First-principles data

- LaGd3Cd12 in P-6m2: HISS (remark: doubtful: it includes the strain energy of another functional's geometry) energy of mixing from GdCd3 and LaCd3 in the P63/mmc structure 5.348 meV/atom